## Zn₂GeO₄ [I-42m, no. 121]
RPA@r²SCAN results
enthalpy of formation: -1.79 eV/atom

## Ge₅SSe₂Te₂ [R-3m, no. 166]
GW (G0W0 from r²SCAN) results
remark: doubtful
calculated VBM–CBM gap: 0.17 eV